First-principles data

Crystal  Case  Method  Remark  Barrier height from the separately adsorbed reactants [eV]
Zn(C2H5)2* + MoF6* → Zn(C2H5)2F* + MoF5* on Mo(110)  -  RPBE//rev-vdW-DF2  an adsorbed state has a lower form, perhaps behind a barrier; the path may rise further; only an estimate, as no saddle converged; further bonds break past the saddle  0.08
the reaction cyclo[CH(O)CHCHCHCH]* + O* → cyclo[CCHCH(O)CHCH]* + OH* on Ru(10-11)  -  rev-vdW-DF2  this method missed its lab check  1.58
reaction Rh(Me-amd)* + O* → Rh(CH3NC(CH3)NCH2)* + OH* on Rh(111)  Me-amd: N,N'-dimethylacetamidinate  optB88-vdW//rev-vdW-DF2  the same calculation in rev-vdW-DF2 missed its lab check  1.18
step in which adsorbed N2H4 and adsorbed Cl react to give adsorbed NH2NH and adsorbed HCl on Ir(111)  -  rev-vdW-DF2  this method missed its lab check; a lower minimum lies just before the saddle  1.19
elementary step AlCl3* + CuI* → AlCl3I* + Cu* on Al-terminated θ-CuAl2(001)  -  optB88-vdW//rev-vdW-DF2  the same calculation in rev-vdW-DF2 missed its lab check  0.77